## Zn4SeS3 [P-43m, No. 215], B substituting for S, an ordered alloy
r²SCAN with HSE06 band edges results
remark: the host's gap may be too narrow
acceptor level (-1/0) above E_v: 1.34 eV
acceptor level (-1/0) below E_c: 1.70 eV
double acceptor level (-2/-1) above E_v: 2.43 eV
double acceptor level (-2/-1) below E_c: 0.61 eV

## amorphous In-Zn oxide (In:Zn = 2:1), In atom (with a share of the trapped electrons; neighbours O at 2.13, 2.17, 2.19 and 2.33 Å; nearest metal In at 2.98 Å; 3.35 Å from the defect) at interstitial H (charge -1; as a hydroxyl; nearest metals In at 2.4 Å, In at 2.5 Å, Zn at 2.6 Å, In at 2.7 Å and In at 2.8 Å)
HSE06 ΔSCF on r²SCAN geometries results
remark: not checked against measurements; a learned potential made the glass; it may ionize in a larger cell; metals trap two of the electrons, and in HSE06 such forms are almost never as stable as charge +1; includes a lasting rearrangement of the glass; without the cell's charged background, about 0.2 eV higher per unit of positive charge
ΔE_B(In 3d) with respect to the pristine-film In average: -0.29 eV

## bare (100)-oriented germanium surface with asymmetric dimers in a primitive (2×2) pattern, I atom (bonded to Hf) of intact adsorbed HfI4, coverage 0.78 per nm²
r²SCAN ΔSCF on r²SCAN+rVV10 geometries results
remark: not checked against measurements
ΔBE_initial(I 3d5/2) vs. I bonded to Hf in HfI4(g): -0.04 eV

## single niobium atom on the ruthenium (0001) surface covered by a full monolayer of hydrogen at fcc hollow sites, unreacted with the surface
r²SCAN+rVV10 results
remark: this method missed its lab check; rests on an intact structure that is metastable against reacting with the surface
energy required to remove the adatom from the surface to vacuum as a free atom: 5.22 eV

## B-doped silica glass with B/Si = 4/15 (simulated as Si30B8O72), reaction Si-O + NH3 → Si-NH2 + H-O of one molecule with one Si-O bond, at one 1.61 Å bond picked as typical, with the attacked Si bonded to 4 O, and the leaving O to 2 Si at an angle of 144° to the bond
transition-state theory on r²SCAN+rVV10 results
remark: not checked against measurements; the glass is a bond-switching model; no tunnelling or back reaction
log10(A/s⁻¹) at 25 °C (ZPE term included in A): 11.0
log10 rate coefficient (s⁻¹, molecule already at the bond, 400 °C): -4.2
log10 of the reaction rate per bond in s⁻¹ at 400 °C, in equilibrium with the gas at 1 bar: -6.5
log10(A/s⁻¹) at 400 °C (ZPE term included in A): 10.1
log10 rate coefficient (s⁻¹, molecule already at the bond, 900 °C): 1.6
log10 of the reaction rate per bond in s⁻¹ at 900 °C, in equilibrium with the gas at 1 bar: -1.4

## amorphous SiO2 with a surface OH density of 4.1 nm⁻², band of the O-H stretch of hydrogen-bonded OH bonded to Si (one mode per cell) at the reacting site after the step O-H* + (O)2Hf(NEtMe)2* → (O)3Hf(NEtMe)* + HNEtMe (earlier: Hf(NEtMe)4 binds at O-H and loses NEtMe as HNEtMe, then the grafted group loses NEtMe as HNEtMe to another O-H), 1.5 nm² cell
rev-vdW-DF2 results
remark: one small patch, and a learned potential made the glass; the product may have lower forms
mean bond length ⟨r⟩ of the stretching bonds: 0.986 Å

## amorphous indium gallium oxide with an atomic In:Ga ratio of 1:5, In atom (bonded to 4 O; to 5 O without the defect; 2.97 Å from the defect) at interstitial H (charge +1; as a hydroxyl; nearest metals Ga at 2.4 Å, Ga at 2.5 Å, Ga at 2.9 Å, In at 3.0 Å and Ga at 3.1 Å)
DFT (r2SCAN) results
remark: such values missed their lab check, which had only other elements; a learned potential made the glass; includes a lasting rearrangement of the glass
QCC C_Q for In-115: 351 MHz
η (EFG): 0.35

## Si3N4 on (001)-oriented Si, N vacancy (charge 0; spin moment 1 μB; 4.3 Å into the amorphous Si3N4 from the interface; nearest its centre are Si at 1.6 Å, Si at 1.7 Å and Si at 2.0 Å) in a stack
PBEsol on HSE06 geometries results
remark: atoms' shifts narrowly missed their lab check; one small model of the interface
initial-state N 1s BE shift due to the defect for the atom with the higher of 2 distinct values 2.9 Å from its center: 0.19 eV
defect-induced chemical shift of the nitrogen 1s binding energy (initial state, one atom, lower-valued of 2 environments at 3.0 Å from the defect centre): -0.11 eV
initial-state N 1s BE shift due to the defect for the atom with the higher of 2 distinct values 3.0 Å from its center: 0.09 eV
initial-state shift in the 1s binding energy of one nitrogen atom caused by the defect centered 3.1 Å away: 0.14 eV
initial-state shift in the 2p binding energy of one silicon atom caused by the defect centered 3.2 Å away: 0.08 eV
initial-state shift in the 2p binding energy of one silicon atom caused by the defect centered 3.3 Å away: 0.08 eV

## In2O3 with an amorphous structure, In atom (bonded to 5 O; to 6 O without the defect; 2.52 Å from the defect) at an O vacancy (charge +2; the missing O was bonded to 3 In; nearest metals In at 2.1 Å, In at 2.2 Å, In at 2.5 Å, In at 3.4 Å and In at 3.8 Å)
DFT (r2SCAN) results
remark: such values missed their lab check, which had only other elements; a learned potential made the glass
QCC C_Q for In-115: 276 MHz
η (EFG): 0.58

## amorphous indium gallium oxide with an atomic In:Ga ratio of 1:1, Ga atom (neighbours O at 1.82, 1.83 and 1.86 Å; H at 1.60 Å; nearest metal Ga at 3.13 Å; 1.6 Å from the defect) at an O vacancy with one H 2.1 Å away (charge -1; as H on metal; the missing O was bonded to 3 Ga; the metals nearest to the vacant site are Ga at 1.7 Å, In at 1.7 Å, Ga at 2.7 Å, Ga at 3.3 Å and Ga at 3.4 Å)
DFT (r2SCAN) results
remark: such values missed their lab check; a learned potential made the glass; metals trap two of the electrons, and in HSE06 such forms are almost never as stable as charge +1; includes a lasting rearrangement of the glass
quadrupole interaction constant C_Q of the ⁷¹Ga nucleus: -11.5 MHz
η (EFG): 0.62

## an O vacancy with added H near the interface of Si4O5N2 on Si(001), 0.6 Å into the Si from interface 2
DFT (r2SCAN) results
remark: one site in one model; a nearby site is lower; a lower state of another sort isn't counted; not checked against measurements
reaction energy ΔE for passivation with a reservoir of H2 molecules (Fermi level in the middle of the silicon band gap, negative when exothermic): 0.42 eV

## amorphous gallium zinc oxide with an atomic Ga:Zn ratio of 1:5, O atom (bonded to 1 Ga and 2 Zn; 3.20 Å from the defect) at an O vacancy with one H 2.1 Å away (charge -1; as H on metal; the missing O was bonded to 1 Ga and 2 Zn; the metals nearest to the vacant site are Ga at 1.4 Å, Zn at 1.7 Å, Zn at 1.7 Å, Zn at 2.9 Å and Ga at 3.2 Å)
DFT (r2SCAN) results
remark: not checked against measurements; a learned potential made the glass; metals trap two of the electrons, and in HSE06 such forms are almost never as stable as charge +1; without the cell's charged background, about 0.2 eV higher per unit of positive charge; with the core hole its sign may differ
initial-state O 1s core-level shift (CLS) from the mean O binding energy in the defect-free film: -0.10 eV
O 1s binding energy shift without final-state effects, relative to the same atom in the absence of the defect: 0.00 eV

## hydroxylated rutile SnO2(110) with 4.7 terminal and 4.7 bridging OH per nm², W atom (in F5W; bonded to 5 F, and to O of the surface) of the adsorbed product of the step O-H* + WF6 → O-WF5* + HF, coverage 0.78 per nm²
HSE06 ΔSCF on r²SCAN+rVV10 geometries results
remark: its lab check passed, but had no case like this; its calibration, in a metal, may not carry over; the product may have lower forms; less sure, as electrons probably drifted into a level that the hole pulls down; functionals disagree widely; less sure for a transition metal in a compound
E_B(W 4f7/2) (adsorbate-free surface E_vac = 0, calibrated to one experimental line): 43.17 eV

## amorphous mixed oxide of indium, gallium and zinc in the atomic proportions 2:3:1, Ga atom (bonded to 4 O; to 5 O without the defect; 3.93 Å from the defect) at interstitial H (charge -1; as a hydroxyl; nearest metals In at 2.6 Å, In at 2.7 Å, In at 2.7 Å, In at 2.8 Å and In at 2.9 Å)
HSE06 on r²SCAN geometries results
remark: such values missed their lab check; a learned potential made the glass; it may ionize in a larger cell; metals trap two of the electrons, and in HSE06 such forms are almost never as stable as charge +1; includes a lasting rearrangement of the glass
quadrupole interaction constant C_Q of the ⁷¹Ga nucleus: 26.5 MHz

## RuO2 [P4_2/mnm, No. 136], rutile-type structure, in tension along [001], other stresses relaxed
DFT (r2SCAN) results
remark: past the first instability in r2SCAN
frequency of the softest non-translational phonon mode in a small supercell under 15% tensile strain (negative values denote imaginary modes): -2.91 THz
frequency of the softest non-translational phonon mode in a small supercell under 17.5% tensile strain (negative values denote imaginary modes): -4.64 THz

## amorphous indium gallium oxide with an atomic In:Ga ratio of 2:1, O atom (neighbours Ga at 1.91 Å (which has 4 O), In at 2.12 Å (5 O), In at 2.21 Å (5 O), In at 2.31 Å (6 O); 2.32 Å from the defect) at an O vacancy (charge 0; the missing O was bonded to 4 In; nearest metals In at 1.7 Å, In at 1.9 Å, In at 2.3 Å, In at 2.4 Å and Ga at 3.5 Å)
DFT (r2SCAN) results
remark: not checked against measurements; a learned potential made the glass; it may ionize in a larger cell; with the core hole its sign may differ
initial-state O 1s core-level shift (CLS) from the mean O binding energy in the defect-free film: 0.23 eV
O 1s binding energy shift without final-state effects, relative to the same atom in the absence of the defect: 0.60 eV

## gaseous Rh(OAc), name: (acetato)rhodium
binary-encounter-Bethe (BEB) theory on G0W0 levels//ωB97X-D3(BJ) results
remark: not checked against measurements
total electron impact ionisation cross-section at 70 eV: 15.4 Å²
total electron impact ionisation cross-section at 100 eV: 15.3 Å²
total electron impact ionisation cross-section at 200 eV: 12.7 Å²
total electron impact ionisation cross-section at 500 eV: 7.73 Å²
total electron impact ionisation cross-section at 1000 eV: 4.76 Å²

## reaction Ir(C2H4)2(acac)* → Ir(CH3C(O)CC(CH3)O)(C2H4)2* + H* on Ir(111) precovered with 11.2 Al per nm², 1.61 nm² cell, acac: acetylacetonate
r²SCAN+rVV10//rev-vdW-DF2 results
remark: the same calculation in rev-vdW-DF2 missed its lab check on clean surfaces' barriers; the surface itself rearranges; an adsorbed state may be short-lived; the barrier may be too high, as the path starts above the reactants' lowest state; the search may have missed a lower arrangement of the layer
activation energy from the adsorbed reactant: 1.92 eV

## prereactive complex in the gas-phase abstraction reaction of O atoms with Ti(CH3)Cl3 forming Ti(CH2)Cl3 and OH, triplet
PW6B95-D3(BJ)//ωB97X-D3(BJ) results
remark: not checked against measurements
H(298 K) − ΣH(free reactants, 298 K): -133.6 kJ/mol

## bare Ta(110) slab, adsorbed product of the step RuCp2 → Ru(C5H5)* + C5H5*, coverage 0.81 per nm²
r²SCAN on r²SCAN+rVV10 geometries results
remark: the product may have lower forms
work function (WF) of the surface with the adsorbed species: 4.00 eV

## reactant complex of the gas-phase ligand exchange Hf(N(CH3)2)4 + Al(CH3)3 → Hf(N(CH3)2)3(CH3) + Al(N(CH3)2)(CH3)2, singlet
ωB97X-D3(BJ) results
S − ΣS(free reactants) at 298 K, 1 bar: -237.2 J/(mol K)
Hf–C bond length (additional bond between the reactants): 2.86 Å
Mayer bond order for the additional inter-reactant Hf-C bond: 0.16
sum of Hirshfeld charges on the atoms of the first reactant: 0.06 e

## wurtzite ZnO [P63mc], Rh on Zn's site, charge +1, spin 1, about C3v symmetry, nucleus: Zn with 4 O at 1.94 to 2.01 Å, 2.99 Å from the atom with the most spin, mean of 3 alike
DD-PBE0 on HSE06 geometries results
remark: the isotropic part lacks core polarization
isotropic hyperfine coupling constant of ⁶⁷Zn: -1.81 MHz
Zn-67 anisotropic HFCC A_dip (A∥ = A_iso + 2A_dip): 0.12 MHz

## bare tetragonal SrTiO3(001), TiO2-ended, ordered monolayer of the thiol C6H6S (R-SH → RS* + H*, R = phenyl, H* on a surface anion)
optB88-vdW on rev-vdW-DF2 geometries results
remark: this kind of calculation missed its lab check; at one density or more, not every molecule is bonded to the surface; at one density or more, protons moved, so the layer isn't quite the equation's product
grafting density giving the lowest per-molecule energy (of 2.2, 3.3 and 4.95): 2.20 molecules/nm²

## the reaction TiCpCl3(g) + 2 SiH3CH3(g) → TiSi2(s) + CpH(g) + 2 CH4(g) + 3 HCl(g)
rev-vdW-DF2 results
remark: this method missed its lab check, putting depositions too far uphill
E_elec(products) − E_elec(reactants): 2.29 eV
reaction Gibbs energy at 200 °C with all gaseous species at partial pressures of 1 bar: 0.70 eV
reaction Gibbs energy at 300 °C with all gaseous species at partial pressures of 1 bar: 0.36 eV
reaction Gibbs energy at 400 °C with all gaseous species at partial pressures of 1 bar: 0.03 eV

## SiCl4 adsorbed on Si-terminated TaSi2(10-12) precovered with 6.5 Br per nm², 1.53 nm² cell
rev-vdW-DF2 results
adsorbate net charge from Bader charge analysis: -0.01 e
ΔΦ_ads: -0.05 eV
highest harmonic wavenumber of the adsorbate: 595 1/cm

## cleavage of SiHCl3* into SiHCl2* + Cl* on a CoSi2(111) slab terminated by Si and pre-covered by 0.7 iPr-dad per nm², 1.49 nm² cell, iPr-dad: 1,4-diisopropyl-1,4-diazabutadiene
optB88-vdW//rev-vdW-DF2 results
remark: not checked against measurements
reaction energy relative to isolated adsorbed species, without coadsorbate interactions: -0.86 eV

## Al(acac)I2 adsorbed on Al/Cu-terminated η2-CuAl(001) (axes b < c < a), acac: acetylacetonate
r²SCAN+rVV10//rev-vdW-DF2 results
remark: the same calculation in rev-vdW-DF2 missed its lab check; some starts fell apart, so it may be short-lived
adsorption energy ΔE_ads (exothermic negative): -2.51 eV
formation energy relative to Al(s), CH4(g), H2O(g), HI(g) and H2(g): -0.65 eV

## TaN [P-62m, No. 189], vacancy-mediated migration of Sn, on Ta's site, paired with a vacancy of Ta
DFT (r2SCAN) results
remark: not checked against measurements; may not be converged with the cell's size
solute–vacancy binding energy (positive = attractive): -0.12 eV

## clean (110) surface of GaSb, etch step (*Sb)2(*SbH)GaBr → the surface without it + GaBr(g) (GaBr leaving; once the site has reacted with 1 HBr), 1.58 nm² cell
r²SCAN+rVV10 results
remark: it's only for a move to another site; the saddle may be that of another motion
Ga–Sb separation at the saddle point (shortest of 3 bonds broken in the reaction): 2.92 Å
length of the longest of 3 scissile Ga-Sb bonds in the transition-state geometry: 5.09 Å
lower bound on the imaginary frequency of the transition state: 83 1/cm

## SiHI2 on the Si-terminated PtSi(011) surface (axes b < a < c) with a precoverage of 5.1 F per nm², 1.58 nm² cell
rev-vdW-DF2 results
adsorbate net charge from Bader charge analysis: 0.39 e
ΔΦ_ads: -0.25 eV
highest harmonic wavenumber of the adsorbate: 2177 1/cm

## V_O–F complex near the interface of Al2O3 with As-terminated GaAs(001), 1.8 Å into the amorphous Al2O3 from interface 1, the upper As-terminated (001) face of GaAs against Al2O3
hybrid DFT (HSE06) results
remark: one site in one model; the glass itself may hold the carrier; includes a wider rearrangement of the stack; its depth differs with its charge; this method missed its lab check
(+1/-1) charge transition level above the VBM of GaAs: 0.55 eV

## clean silicon (111) surface with its 2×2 adatom–rest-atom reconstruction, surface Si atom (bonded to 2 Si, and to C of the adsorbate; 0.3 Å above the adsorbate-free surface's top heavy atom) beside intact adsorbed pyridine, coverage 0.65 per nm²
HSE06 ΔSCF on r²SCAN+rVV10 geometries results
remark: the real surface's full reconstruction is left out
E_B(Si 2p3/2) (adsorbate-free surface E_vac = 0, calibrated to one experimental line): 104.44 eV
Si 2p3/2 core-level shift with respect to the substrate line: 0.33 eV